trinickel aluminide (Ni<sub>3</sub>Al) in Pm-3m, #221, chlorine hopping between interstitial positions, under 1 bar each of HCl and H2, as if the solution stayed dilute and no compound formed by RPBE + harmonic transition-state theory on rescaled r2SCAN geometries and vibrations (remark: not checked against measurements; run without spin, though r2SCAN would give the crystal moments; the small cell strains the interstitial, raising its energy; the small cell strains the saddle, raising its energy) => log10 permeability in atoms/(m·s) at 100 °C -64.0, log10 permeability in atoms/(m·s) at 400 °C -27.6, log10 permeability in atoms/(m·s) at 800 °C -10.7
nickel monoaluminide (NiAl) in Pm-3m, #221, helium hopping between interstitial positions, under 1 bar of He, as if the solution stayed dilute and no compound formed by r2SCAN+rVV10 + harmonic transition-state theory on rescaled r2SCAN geometries and vibrations (remark: not checked against measurements; rough, as the barrier is comparable to kT) => log10 permeability in atoms/(m·s) at 100 °C -52.2, log10 permeability in atoms/(m·s) at 400 °C -21.5, log10 permeability in atoms/(m·s) at 800 °C -7.2
pentatitanium trisilicide (Ti<sub>5</sub>Si<sub>3</sub>) in P6<sub>3</sub>/mcm, #193, chlorine hopping between interstitial positions, in the fastest direction, along [001], under 1 bar each of HCl and H2, as if the solution stayed dilute and no compound formed by r2SCAN+rVV10 + harmonic transition-state theory on rescaled r2SCAN geometries and vibrations (remark: not checked against measurements; one saddle of the network is mostly a move of host atoms, with an assumed prefactor; beyond the dilute limit, so only a formal value) => log10 permeability in atoms/(m·s) at 100 °C -11.4, log10 permeability in atoms/(m·s) at 400 °C 1.0, log10 permeability in atoms/(m·s) at 800 °C 6.7
titanium nitride (TiN) in Fm-3m, #225, phosphorus hopping between interstitial positions, at rest P takes a site of N and pushes that atom out, under 1 bar each of PH3 and H2, as if the solution stayed dilute and no compound formed by r2SCAN + harmonic transition-state theory (remark: not checked against measurements; the small cell strains the interstitial, raising its energy; the small cell strains the saddle, raising its energy; a lower path may have been missed) => log10 permeability in atoms/(m·s) at 100 °C -113.9, log10 permeability in atoms/(m·s) at 400 °C -52.7, log10 permeability in atoms/(m·s) at 800 °C -24.2
tantalum carbide (TaC) in Fm-3m, #225, bromine hopping between interstitial positions, at rest Br takes a site of C and pushes that atom out, under 1 bar each of HBr and H2, as if the solution stayed dilute and no compound formed by r2SCAN+rVV10 + harmonic transition-state theory on rescaled r2SCAN geometries and vibrations (remark: not checked against measurements; the small cell strains the interstitial, raising its energy; the small cell strains the saddle, raising its energy; a lower path may have been missed) => log10 permeability in atoms/(m·s) at 100 °C -192.8, log10 permeability in atoms/(m·s) at 400 °C -99.4, log10 permeability in atoms/(m·s) at 800 °C -56.1
TiC in Fm-3m, I migration by the interstitial mechanism, at rest I takes a site of C and pushes that atom out, under 1 bar of I2, as if the solution stayed dilute and no compound formed by r2SCAN + harmonic transition-state theory (remark: not checked against measurements; the small cell strains the interstitial, raising its energy; the small cell strains the saddle, raising its energy; a lower path may have been missed) => log10 permeability in atoms/(m·s) at 100 °C -191.6, log10 permeability in atoms/(m·s) at 400 °C -98.1, log10 permeability in atoms/(m·s) at 800 °C -54.6
RuO2 in P42/mnm, P migration by the interstitial mechanism, in the fastest direction, within the (001) plane, under 1 bar of P2, as if the solution stayed dilute and no compound formed by r2SCAN + harmonic transition-state theory (remark: not checked against measurements; run without spin, though r2SCAN would give the crystal moments; one saddle of the network is mostly a move of host atoms, with an assumed prefactor; a lower path may have been missed; beyond the dilute limit, so only a formal value) => log10 permeability in atoms/(m·s) at 100 °C 7.1, log10 permeability in atoms/(m·s) at 400 °C 11.5, log10 permeability in atoms/(m·s) at 800 °C 13.5
tungsten disilicide (WSi<sub>2</sub>) in I4/mmm, #139, fluorine hopping between interstitial positions, in the fastest direction, within the (001) plane, under 1 bar each of HF and H2, as if the solution stayed dilute and no compound formed by r2SCAN+rVV10 + harmonic transition-state theory on rescaled r2SCAN geometries and vibrations (remark: not checked against measurements) => log10 permeability in atoms/(m·s) at 100 °C -63.2, log10 permeability in atoms/(m·s) at 400 °C -27.1, log10 permeability in atoms/(m·s) at 800 °C -10.3
titanium disilicide (TiSi<sub>2</sub>) in Cmcm, #63, boron hopping between interstitial positions, on the way B takes a site of Si and pushes that atom out, in the fastest direction, along [001], under 1 bar each of B2H6 and H2, as if the solution stayed dilute and no compound formed by PBEsol + harmonic transition-state theory on rescaled r2SCAN geometries and vibrations (remark: not checked against measurements; one hop wasn't confirmed by a DFT saddle, so a barrier may be higher; reaching this path from the most stable site may cost more) => log10 permeability in atoms/(m·s) at 100 °C -19.7, log10 permeability in atoms/(m·s) at 400 °C 1.2, log10 permeability in atoms/(m·s) at 800 °C 11.1
tantalum nitride (TaN) in P-62m, #189, sulfur hopping between interstitial positions, at rest S takes a site of N and pushes that atom out, in the fastest direction, along [001], under 1 bar of S2, as if the solution stayed dilute and no compound formed by r2SCAN+rVV10 + harmonic transition-state theory on rescaled r2SCAN geometries and vibrations (remark: not checked against measurements; the small cell strains the interstitial, raising its energy; the small cell strains the saddle, raising its energy; one saddle of the network is mostly a move of host atoms, with an assumed prefactor; a lower path may have been missed) => log10 permeability in atoms/(m·s) at 100 °C -97.2, log10 permeability in atoms/(m·s) at 400 °C -46.5, log10 permeability in atoms/(m·s) at 800 °C -22.9
osmium (Os) in P6<sub>3</sub>/mmc, #194, nitrogen hopping between interstitial positions, in the fastest direction, along [001], under 1 bar of N2, as if the solution stayed dilute and no compound formed by RPBE + harmonic transition-state theory on rescaled r2SCAN geometries and vibrations (remark: the same calculation in r2SCAN missed its lab check on diffusivities; reaching this path from the most stable site may cost more) => log10 permeability in atoms/(m·s) at 100 °C -44.3, log10 permeability in atoms/(m·s) at 400 °C -16.6, log10 permeability in atoms/(m·s) at 800 °C -3.7
molybdenum disilicide (MoSi<sub>2</sub>) in I4/mmm, #139, boron hopping between interstitial positions, in the fastest direction, along [001], under 1 bar each of B2H6 and H2, as if the solution stayed dilute and no compound formed by r2SCAN+rVV10 + harmonic transition-state theory on rescaled r2SCAN geometries and vibrations (remark: not checked against measurements) => log10 permeability in atoms/(m·s) at 100 °C -31.1, log10 permeability in atoms/(m·s) at 400 °C -4.9, log10 permeability in atoms/(m·s) at 800 °C 7.5
tantalum (Ta) in Im-3m, #229, nitrogen hopping between interstitial positions, under 1 bar each of NH3 and H2, as if the solution stayed dilute and no compound formed by PBEsol + harmonic transition-state theory on rescaled r2SCAN geometries and vibrations (remark: the same calculation in r2SCAN missed its lab check on diffusivities; beyond the dilute limit, so only a formal value) => log10 permeability in atoms/(m·s) at 100 °C 28.5, log10 permeability in atoms/(m·s) at 400 °C 26.4, log10 permeability in atoms/(m·s) at 800 °C 25.7
Al<sub>3</sub>Ru<sub>2</sub> in I4/mmm, #139, bromine hopping between interstitial positions, in the fastest direction, within the (001) plane, under 1 bar each of HBr and H2, as if the solution stayed dilute and no compound formed by r2SCAN + harmonic transition-state theory (remark: not checked against measurements; the small cell strains the interstitial, raising its energy; the small cell strains the saddle, raising its energy; reaching this path from the most stable site may cost more) => log10 permeability in atoms/(m·s) at 100 °C -105.1, log10 permeability in atoms/(m·s) at 400 °C -50.8, log10 permeability in atoms/(m·s) at 800 °C -25.6
AlCTa<sub>2</sub> in P6<sub>3</sub>/mmc, #194, nitrogen hopping between interstitial positions, in the fastest direction, within the (001) plane, under 1 bar each of NH3 and H2, as if the solution stayed dilute and no compound formed by r2SCAN + harmonic transition-state theory (remark: not checked against measurements; one saddle of the network is mostly a move of host atoms, with an assumed prefactor; beyond the dilute limit, so only a formal value) => log10 permeability in atoms/(m·s) at 100 °C -1.4, log10 permeability in atoms/(m·s) at 400 °C 9.7, log10 permeability in atoms/(m·s) at 800 °C 15.1
hafnium carbide (HfC) in Fm-3m, #225, fluorine hopping between interstitial positions, at rest F takes a site of C and pushes that atom out, under 1 bar of F2, as if the solution stayed dilute and no compound formed by PBEsol + harmonic transition-state theory on rescaled r2SCAN geometries and vibrations (remark: not checked against measurements; reaching this path from the most stable site may cost more) => log10 permeability in atoms/(m·s) at 100 °C -25.7, log10 permeability in atoms/(m·s) at 400 °C -6.1, log10 permeability in atoms/(m·s) at 800 °C 3.0
N<sub>2</sub>TaTi in I4<sub>1</sub>/amd, #141, fluorine hopping between interstitial positions, in the fastest direction, nearly isotropic, under 1 bar of F2, as if the solution stayed dilute and no compound formed by RPBE + harmonic transition-state theory on rescaled r2SCAN geometries and vibrations (remark: not checked against measurements; the real crystal is probably full of vacancies, unlike this ideal one) => log10 permeability in atoms/(m·s) at 100 °C -19.6, log10 permeability in atoms/(m·s) at 400 °C -2.7, log10 permeability in atoms/(m·s) at 800 °C 5.1
ZrB2 in P6/mmm, Cl migration by the interstitial mechanism, in the fastest direction, along [001], under 1 bar of Cl2, as if the solution stayed dilute and no compound formed by r2SCAN + harmonic transition-state theory (remark: not checked against measurements) => log10 permeability in atoms/(m·s) at 100 °C -147.2, log10 permeability in atoms/(m·s) at 400 °C -73.8, log10 permeability in atoms/(m·s) at 800 °C -39.7
VN in P-6m2, Cl migration by the interstitial mechanism, at rest Cl takes a site of N and pushes that atom out, in the fastest direction, along [001], under 1 bar each of HCl and H2, as if the solution stayed dilute and no compound formed by PBEsol + harmonic transition-state theory on rescaled r2SCAN geometries and vibrations (remark: not checked against measurements; the lowest interstitial has a host atom off its site, which may take a high barrier to reach; in the undisturbed crystal it would dissolve less, bind to vacancies much more strongly and perhaps move faster; the small cell strains the interstitial, raising its energy; the small cell strains the saddle, raising its energy; one saddle of the network is mostly a move of host atoms, with an assumed prefactor; a lower path may have been missed) => log10 permeability in atoms/(m·s) at 100 °C -175.1, log10 permeability in atoms/(m·s) at 400 °C -89.3, log10 permeability in atoms/(m·s) at 800 °C -49.4
AlOs in Pm-3m, #221, argon hopping between interstitial positions, under 1 bar of Ar, as if the solution stayed dilute and no compound formed by RPBE + harmonic transition-state theory on rescaled r2SCAN geometries and vibrations (remark: not checked against measurements; the small cell strains the interstitial, raising its energy; the small cell strains the saddle, raising its energy) => log10 permeability in atoms/(m·s) at 100 °C -159.1, log10 permeability in atoms/(m·s) at 400 °C -81.3, log10 permeability in atoms/(m·s) at 800 °C -45.2
ZrSi2 in Cmcm, S migration by the interstitial mechanism, at rest S takes a site of Si and pushes that atom out, in the fastest direction, along [100], under 1 bar each of H2S and H2, as if the solution stayed dilute and no compound formed by RPBE + harmonic transition-state theory on rescaled r2SCAN geometries and vibrations (remark: not checked against measurements; one saddle of the network is mostly a move of host atoms, with an assumed prefactor) => log10 permeability in atoms/(m·s) at 100 °C -40.9, log10 permeability in atoms/(m·s) at 400 °C -13.8, log10 permeability in atoms/(m·s) at 800 °C -1.2
scandium trialuminide (Al<sub>3</sub>Sc) in Pm-3m, #221, bromine hopping between interstitial positions, at rest Br takes a site of Al and pushes that atom out, under 1 bar of Br2, as if the solution stayed dilute and no compound formed by PBEsol + harmonic transition-state theory on rescaled r2SCAN geometries and vibrations (remark: not checked against measurements; the small cell strains the saddle, raising its energy) => log10 permeability in atoms/(m·s) at 100 °C -53.4, log10 permeability in atoms/(m·s) at 400 °C -21.8, log10 permeability in atoms/(m·s) at 800 °C -7.1
gold (Au) in Fm-3m, #225, fluorine hopping between interstitial positions, under 1 bar each of HF and H2, as if the solution stayed dilute and no compound formed by PBEsol + harmonic transition-state theory on rescaled r2SCAN geometries and vibrations (remark: not checked against measurements) => log10 permeability in atoms/(m·s) at 100 °C -30.3, log10 permeability in atoms/(m·s) at 400 °C -8.7, log10 permeability in atoms/(m·s) at 800 °C 1.4
IrSi in Pnma, F migration by the interstitial mechanism, at rest F takes a site of Si and pushes that atom out, in the fastest direction, along [010], under 1 bar each of HF and H2, as if the solution stayed dilute and no compound formed by r2SCAN + harmonic transition-state theory (remark: not checked against measurements; the barrier along one axis is at rougher settings; one hop wasn't confirmed by a DFT saddle, so a barrier may be higher) => log10 permeability in atoms/(m·s) at 100 °C -33.6, log10 permeability in atoms/(m·s) at 400 °C -11.2, log10 permeability in atoms/(m·s) at 800 °C -0.6
AlNTi<sub>2</sub> in P6<sub>3</sub>/mmc, #194, chlorine hopping between interstitial positions, in the fastest direction, within the (001) plane, under 1 bar each of HCl and H2, as if the solution stayed dilute and no compound formed by r2SCAN + harmonic transition-state theory (remark: not checked against measurements; one saddle of the network is mostly a move of host atoms, with an assumed prefactor) => log10 permeability in atoms/(m·s) at 100 °C -42.7, log10 permeability in atoms/(m·s) at 400 °C -16.1, log10 permeability in atoms/(m·s) at 800 °C -3.7
Mo2C in Pbcn, N migration by the interstitial mechanism, at rest N takes a site of C and pushes that atom out, in the fastest direction, along [001], under 1 bar of N2, as if the solution stayed dilute and no compound formed by PBEsol + harmonic transition-state theory on rescaled r2SCAN geometries and vibrations (remark: not checked against measurements; the lowest interstitial has a host atom off its site, which may take a high barrier to reach; in the undisturbed crystal it would dissolve less, bind to vacancies more strongly and perhaps move faster; one saddle of the network is mostly a move of host atoms, with an assumed prefactor; reaching this path from the most stable site may cost more) => log10 permeability in atoms/(m·s) at 100 °C -9.7, log10 permeability in atoms/(m·s) at 400 °C 2.6, log10 permeability in atoms/(m·s) at 800 °C 8.4
NiSi in Pnma, I migration by the interstitial mechanism, at rest I takes a site of Si and pushes that atom out, in the fastest direction, along [010], under 1 bar of I2, as if the solution stayed dilute and no compound formed by r2SCAN + harmonic transition-state theory (remark: not checked against measurements; the lowest interstitial has a host atom off its site, which may take a high barrier to reach; the small cell strains the interstitial, raising its energy; the small cell strains the saddle, raising its energy; one saddle of the network is mostly a move of host atoms, with an assumed prefactor) => log10 permeability in atoms/(m·s) at 100 °C -106.3, log10 permeability in atoms/(m·s) at 400 °C -51.3, log10 permeability in atoms/(m·s) at 800 °C -25.7
tantalum hemicarbide (Ta<sub>2</sub>C) in P-3m1, #164, chlorine hopping between interstitial positions, at rest Cl takes a site of C and pushes that atom out, in the fastest direction, within the (001) plane, under 1 bar each of HCl and H2, as if the solution stayed dilute and no compound formed by r2SCAN + harmonic transition-state theory (remark: not checked against measurements; the lowest interstitial has a host atom off its site, which may take a high barrier to reach; in the undisturbed crystal it would dissolve less, bind to vacancies more strongly and perhaps move faster; one saddle of the network is mostly a move of host atoms, with an assumed prefactor; one hop wasn't confirmed by a DFT saddle, so a barrier may be higher; reaching this path from the most stable site may cost more) => log10 permeability in atoms/(m·s) at 100 °C -91.5, log10 permeability in atoms/(m·s) at 400 °C -43.3, log10 permeability in atoms/(m·s) at 800 °C -20.9